Computed values

* eta-N2Ti3 (space group R-3m, #166), at 15 GPa: DFT-r2SCAN wavenumber of the lowest-lying optical phonon at the Brillouin zone centre (negative if imaginary) 165.2 cm^-1
* Gd4P3Sb (space group Cmmm): PET-OMat-S (machine-learned potential) wavenumber of the lowest-lying optical phonon at the Brillouin zone centre (negative if imaginary) 70.14 cm^-1
* ordered InP0.75Sb0.25 (space group Amm2, #38): PET-MAD-S 1.6+D3(BJ) (machine-learned potential) wavenumber of the lowest-lying optical phonon at the Brillouin zone centre (negative if imaginary) 37.66 cm^-1, lattice thermal conductivity at 300 K, averaged over x, y and z 15.98 W m-1 K-1, average κL at 300 K (isotopically pure) 16.05 W m-1 K-1
* GaHf2Sb3 (space group P-4m2, #115), at 3 GPa: DFT-HSE06 wavenumber of the lowest-lying optical phonon at the Brillouin zone centre (negative if imaginary) 82.56 cm^-1
* CoNiTa4 (space group I422, #97): DFT-r2SCAN wavenumber of the lowest-lying optical phonon at the Brillouin zone centre (negative if imaginary) 66.90 cm^-1
* As2CaCu2 (space group P-3m1, #164), on the lattice of CaMn2As2: DFT-r2SCAN wavenumber of the lowest-lying optical phonon at the Brillouin zone centre (negative if imaginary) 36.17 cm^-1
* Al2Hf3Li (space group P4/mmm, #123): DFT-r2SCAN wavenumber of the lowest-lying optical phonon at the Brillouin zone centre (negative if imaginary) 52.01 cm^-1
* ordered Sc0.625Al0.375N (space group R-3m, #166): DFT-r2SCAN wavenumber of the lowest-lying optical phonon at the Brillouin zone centre (negative if imaginary) 86.75 cm^-1, lattice thermal conductivity at 300 K, averaged over x, y and z 19.23 W m-1 K-1, in-plane (⊥ c) lattice thermal conductivity at 300 K 19.00 W m-1 K-1, lattice thermal conductivity in the c direction at 300 K 19.70 W m-1 K-1, average κL at 300 K (isotopically pure) 19.23 W m-1 K-1
* MgO6PbTi2 (space group Pmm2, #25): PET-OMat-S (machine-learned potential) wavenumber of the lowest-lying optical phonon at the Brillouin zone centre (negative if imaginary) 67.48 cm^-1
* ordered Mg0.75Hg0.25Se0.5Te0.5 (space group P3m1, #156): DFT-r2SCAN wavenumber of the lowest-lying optical phonon at the Brillouin zone centre (negative if imaginary) 23.63 cm^-1
* CdZn6S7 (space group R3m), +1.8% shear strain between [11-20] and [0001]: DFT-PBEsol wavenumber of the lowest-lying optical phonon at the Brillouin zone centre (negative if imaginary) 31.38 cm^-1
* HfPt4Se9Te (space group P3m1), +2.4% biaxial strain in the (0001) plane: r2SCAN+D3(BJ) wavenumber of the lowest-lying optical phonon at the Brillouin zone centre (negative if imaginary) 17.85 cm^-1